{"compound": "SnF4(001)", "system": "reaction SnI3* + F* + HI(g) → SnI4* + HF(g) at a top Sn atom (originally bonded to 6 F), 1.65 nm² cell", "method": "RPBE//r2SCAN+rVV10", "remark": "not checked against measurements; a state may be metastable", "ΔE_uptake of the ligand [eV]": -0.16}
{"compound": "hexacoordinate site on the (100) face of ScF3", "system": "reaction Sc* + F* + SiBr4(g) → ScBr* + SiFBr3(g) at a top Sc atom (originally bonded to 6 F), 1.62 nm² cell", "method": "r2SCAN+rVV10", "remark": "not checked against measurements", "ΔE_uptake of the ligand [eV]": -0.59}